First-principles data

Task: estimate the DFT-r2SCAN result for Ti<sub>3</sub>C<sub>2</sub> MXene [No. 194].
Answer: average imaginary part of the interband relative permittivity (800–2500 nm) 30

Q: What does r²SCAN+rVV10 give for Er<sub>5</sub>Sb<sub>3</sub> [No. 62]?
A: The average imaginary part of the interband relative permittivity (800–2500 nm) is 27.

Task: estimate the DFT-r2SCAN result for TiTa<sub>6</sub>Ru<sub>2</sub> [No. 12].
Answer: average imaginary part of the interband relative permittivity (800–2500 nm) 43

Q: What does DFT-r2SCAN give for Ti<sub>10</sub>Ge<sub>6</sub>C [No. 162]?
A: The average imaginary part of the interband relative permittivity (800–2500 nm) is 29.

Q: What does DFT-r2SCAN give for La<sub>2</sub>Ru<sub>2</sub>Al [No. 71]?
A: The average imaginary part of the interband relative permittivity (800–2500 nm) is 33.

Q: What does DFT-r2SCAN give for ZrRh<sub>6</sub>Zn<sub>5</sub> [No. 65]?
A: The average imaginary part of the interband relative permittivity (800–2500 nm) is 31.

Q: What does DFT-r2SCAN give for Rh<sub>2</sub>IrZn [No. 8]?
A: The average imaginary part of the interband relative permittivity (800–2500 nm) is 77.

Task: estimate the DFT-r2SCAN result for Sr2CuGeSi2 [Fmmm].
Answer: average imaginary part of the interband relative permittivity (800–2500 nm) 12

Task: estimate the r²SCAN+rVV10 result for Y<sub>4</sub>BiSe<sub>3</sub> [No. 65].
Answer: average imaginary part of the interband relative permittivity (800–2500 nm) 20

Q: What does DFT-r2SCAN give for LaY5Au6 [Cmmm]?
A: The average imaginary part of the interband relative permittivity (800–2500 nm) is 31.

Q: What does DFT-r2SCAN give for ZrTaGa [No. 46]?
A: The average imaginary part of the interband relative permittivity (800–2500 nm) is 35.

Task: estimate the DFT-r2SCAN result for ZrGa [I41/amd].
Answer: average imaginary part of the interband relative permittivity (800–2500 nm) 28